1. KLaTi$_2$O$_6$ (space group Amm2), (001) plane strained biaxially by +1%, remaining dimensions unchanged: PBEsol (remark: without LO-TO splitting) highest-frequency Γ mode without LO–TO splitting 701 cm⁻¹
2. B20 MnSi (space group P213): PBEsol density of states N(E) averaged over approximately E$_F$ ± 0.2 eV 0.686 states/eV per atom, spin polarization near the Fermi level -36.63 %, largest local spin magnetic moment μ$_{spin}$ 0.946 μB [expt.: ordered moment = 0.4 μB (B20, for Mn, approximate, low-temperature helical phase)]
3. ordered Zr$_{0.25}$Ti$_{0.75}$O$_2$ (space group Cm), biaxially strained by -1% in the (100) plane: revPBE (remark: doubtful) direction-averaged hole mass m$_h$ (harmonic mean) 3.903 m₀
4. BaAuBi (space group P6$_3$/mmc): r2SCAN elastic stiffness c44 20.93 GPa, VRH Poisson's ratio 0.268, v$_L$ (polycrystal) 2.893 km s⁻¹, transverse acoustic velocity v$_T$ in polycrystalline form 1.630 km s⁻¹, Debye temperature from elastic constants 168.2 K
5. ZrNbN$_2$ (space group P3m1): PBE a 3.193 Å, c 15.52 Å, crystal density 7.712 g/cm³, mean nearest-neighbour distance 2.243 Å
6. Al$_4$Te$_2$SeS (space group Pm), biaxially strained by +0.5% in the (100) plane: PBE a 6.121 Å, unit cell dimension b 3.997 Å, c 9.571 Å, crystal density 3.363 g/cm³, mean nearest-neighbour distance 2.503 Å, minimum distance from Al to its nearest neighbors 2.342 Å
7. TiSnTaS6, sheet, +3.6% biaxial strain in its plane: PET-MAD-S 1.6 (machine-learned potential) total energy per atom referenced to zero strain 21.13 meV per atom, average in-plane stress (tensile positive) 2.483 N/m
8. LiIn$_3$ (space group Pm-3m), constrained to the YIn$_3$ lattice: r2SCAN v$_L$ (polycrystal) 2.561 km s⁻¹, transverse acoustic velocity v$_T$ in polycrystalline form 1.181 km s⁻¹, Debye temperature from elastic constants 136.2 K
9. K2NbBiO6 (space group Fm-3m): MACE-MPA-0 (machine-learned potential) volume 14 Å³/atom
10. bcc tantalum metal: revPBE density of states N(E) averaged over approximately E$_F$ ± 0.2 eV 1.351 states/eV per atom, ⟨v$_F$⟩ 5.852 10⁵ m/s, elastic stiffness c11 263.9 GPa, elastic stiffness c12 164.8 GPa [expt.: C11 = 267 GPa (bcc), C12 = 154.46 GPa (cubic, single crystal, 298 K)]
11. Pb$_5$SSe$_2$Te$_2$ (space group R3m), biaxially strained by -1.2% in the (0001) plane: LAK direction-averaged hole mass m$_h$ (harmonic mean) 0.130 m₀
12. Cd$_3$PSb (space group Pmm2), biaxially strained by -0.5% in the (001) plane: PBEsol longest Cd bond length in the first coordination shell 3.530 Å, (001) out-of-plane strain 0.530 %